We ran HSE06 hybrid DFT on a (001)-oriented surface of Ru2Ba3LiO9 in Cmcm (terminated by Li over BaO3, from the bulk band edges) and found that its electron affinity is 4.15 eV.